Simulation summary

According to PBEsol on HSE06 geometries, a defect pair of substitutional tin on the gallium site and substitutional beryllium on the gallium site in monoclinic gallia (charge +1, spin 1/2, on the Ga site with 4 O at a mean 1.84 Å and the Ga site with 6 O at a mean 2.00 Å, about Cs symmetry, nucleus: Be with 3 O at 1.59 to 1.67 Å, part of the defect, 1.95 Å from the atom with the most spin) has an A$_{iso}$(⁹Be) of 2.40 MHz, a ⁹Be anisotropic hyperfine parameter b (A∥ = a + 2b) of -0.66 MHz, a C$_Q$(⁹Be) of 1.03 MHz and an integrated spin magnetization in the atom's Voronoi volume of -0.007 electrons.
At the DD-PBE0 on HSE06 geometries level, Be on Al's site next to a vacancy of N in wurtzite AlN in P63mc (charge +1, spin 1/2, about Cs symmetry, nucleus: Be with 3 N at 1.70 Å, part of the defect, 3.61 Å from the atom with the most spin) shows an A$_{iso}$(⁹Be) of 0.53 MHz, a ⁹Be anisotropic hyperfine parameter b (A∥ = a + 2b) of -0.45 MHz, a C$_Q$(⁹Be) of 2.11 MHz and an integrated spin magnetization in the atom's Voronoi volume of 0.053 electrons.
According to PBEsol on HSE06 geometries, a defect pair of a substitutional nitrogen impurity and a substitutional beryllium impurity in diamond (carbon) (charge +1, spin 1, about C3v symmetry, nucleus: Be with 1 N at 1.59 Å and 3 C at 1.71 Å, part of the defect, 1.71 Å from the atom with the most spin) has an A$_{iso}$(⁹Be) of 1.22 MHz, a ⁹Be anisotropic hyperfine parameter b (A∥ = a + 2b) of 1.41 MHz, a C$_Q$(⁹Be) of -0.33 MHz and an integrated spin magnetization in the atom's Voronoi volume of 0.181 electrons.